DFT results

SrCu₂BSe₄ (I4̄2m) was studied in DFT-r2SCAN, where its mean imaginary part of the interband dielectric function from 800 to 2500 nm equals 7.8.
Within DFT-r2SCAN, Ho₃Cu₄Si₄ (Immm) is found to have a mean imaginary part of the interband dielectric function from 800 to 2500 nm of 19.
Within r2SCAN+rVV10, TaNiSe₃ (Ama2) is found to have a mean imaginary part of the interband dielectric function from 800 to 2500 nm of 15.
Within DFT-r2SCAN, CuZn₄ (I4/m) is found to have a mean imaginary part of the interband dielectric function from 800 to 2500 nm of 28.
Within DFT-r2SCAN, Nb₂Ni₉Zn (P4/mmm) is found to have a mean imaginary part of the interband dielectric function from 800 to 2500 nm of 49.
MnGaGe (P4/nmm) was studied in DFT-r2SCAN, where its mean imaginary part of the interband dielectric function from 800 to 2500 nm equals 29.
Within DFT-r2SCAN, Sc₅Rh₂Ga₅ (Immm) is found to have a mean imaginary part of the interband dielectric function from 800 to 2500 nm of 30.
Sc₂HfNi₄Si₄ (Immm) was studied in DFT-r2SCAN, where its mean imaginary part of the interband dielectric function from 800 to 2500 nm equals 27.
Ca₂Ir₁₂Si₇ (P6̄) was studied in DFT-r2SCAN, where its mean imaginary part of the interband dielectric function from 800 to 2500 nm equals 37.
Within DFT-r2SCAN, MgRh₆Si₄ (P6̄m2) is found to have a mean imaginary part of the interband dielectric function from 800 to 2500 nm of 27.
VCu₂ (P6/mmm) was studied in DFT-r2SCAN, where its mean imaginary part of the interband dielectric function from 800 to 2500 nm equals 42.
Y₂Ga₃Si (Pmm2) was studied in DFT-r2SCAN, where its mean imaginary part of the interband dielectric function from 800 to 2500 nm equals 12.
Sc₂SiP (Cmcm) was studied in DFT-r2SCAN, where its mean imaginary part of the interband dielectric function from 800 to 2500 nm equals 15.
Within DFT-r2SCAN, RhPt₂Cu (I4/mmm) is found to have a mean imaginary part of the interband dielectric function from 800 to 2500 nm of 71.
Within r2SCAN+rVV10, Nb2IrTe6 (C2/m) is found to have a mean imaginary part of the interband dielectric function from 800 to 2500 nm of 23.
MgZr₅Ru₄ (P4/mmm) was studied in DFT-r2SCAN, where its mean imaginary part of the interband dielectric function from 800 to 2500 nm equals 42.
Within DFT-r2SCAN, Fe2IrPt (I4/mmm) is found to have a mean imaginary part of the interband dielectric function from 800 to 2500 nm of 32.
ZrNbW (Imma) was studied in DFT-r2SCAN, where its mean imaginary part of the interband dielectric function from 800 to 2500 nm equals 46.
Within DFT-r2SCAN, Ca₂Ir (C2/m) is found to have a mean imaginary part of the interband dielectric function from 800 to 2500 nm of 23.
Within DFT-r2SCAN, HfTiAu4 (P4/mmm) is found to have a mean imaginary part of the interband dielectric function from 800 to 2500 nm of 23.
Within DFT-r2SCAN, La3Rh4Sn4 (Immm) is found to have a mean imaginary part of the interband dielectric function from 800 to 2500 nm of 29.
Within DFT-r2SCAN, TiCuGeAs (P4/nmm) is found to have a mean imaginary part of the interband dielectric function from 800 to 2500 nm of 34.
Within DFT-r2SCAN, Sc₆NiRu (I4/mmm) is found to have a mean imaginary part of the interband dielectric function from 800 to 2500 nm of 33.
La₃Ni₄In₄ (Immm) was studied in DFT-r2SCAN, where its mean imaginary part of the interband dielectric function from 800 to 2500 nm equals 37.
Within DFT-r2SCAN, MnFe2Pt (I4/mmm) is found to have a mean imaginary part of the interband dielectric function from 800 to 2500 nm of 27.
Within DFT-r2SCAN, Y₂Ni₅Cu₅ (Pmmm) is found to have a mean imaginary part of the interband dielectric function from 800 to 2500 nm of 52.
Mn₃Fe (I4/mmm) was studied in DFT-r2SCAN, where its mean imaginary part of the interband dielectric function from 800 to 2500 nm equals 35.
Mn₄Co₃Ni (P4/mmm) was studied in DFT-r2SCAN, where its mean imaginary part of the interband dielectric function from 800 to 2500 nm equals 27.
Within DFT-r2SCAN, YIrAs (I4₁md) is found to have a mean imaginary part of the interband dielectric function from 800 to 2500 nm of 25.
Within r2SCAN+rVV10, La₄P₃Se (Cmmm) is found to have a mean imaginary part of the interband dielectric function from 800 to 2500 nm of 0.54.
LiAcPt₂Si₂ (P3̄m1) was studied in DFT-r2SCAN, where its mean imaginary part of the interband dielectric function from 800 to 2500 nm equals 24.
Within DFT-r2SCAN, NiBiAs (P21/c) is found to have a mean imaginary part of the interband dielectric function from 800 to 2500 nm of 40.